Computed values

| crystal | space group | system | theory | remark | result |
|---|---|---|---|---|---|
| GaAlNSb | Pmm2 | - | rev-vdW-DF2 | - | V/N 19 Å3/atom |
| ZrTiV₂O₈ | C222 | under uniaxial strain of -1.5% in the [100] direction | PBEsol | - | lattice parameter a 5.275 Å; lattice constant b 9.807 Å; lattice parameter c 5.402 Å; ρ_calc 4.384 g cm⁻³; average nearest-neighbor distance 1.912 Å; shortest bond length from V to its first coordination sphere 1.904 Å |
| SnGe₃ | P4̄m2 | ε_biax = +2% in the (100) plane | PET-OMAD-S (machine-learned potential) | - | min. optical phonon freq. at Γ (imag. as negative) 56.96 cm⁻¹ |
| Mg3ZnGe2O8 | R-3m | - | mBJ | - | calculated bandgap energy 4.2 eV |
| L12 HfRh₃ | - | under biaxial strain of -3.6% in the (001) plane, other dimensions fixed | r2SCAN | without LO-TO splitting | highest Γ-point phonon frequency 250 cm⁻¹ |
| CoNiGeSi | Pmn21 | - | PBE | - | V/N 13 Å3/atom |
| Ga4Se3S | P3m1 | - | PET-OMAD-S+D3(BJ) (machine-learned potential) | - | V/N 22 Å3/atom |
| ReMoS₄ | - | 2D slab | LDA | - | D(E) averaged from about 0.2 eV below to about 0.2 eV above EF 0.476 states/eV per atom |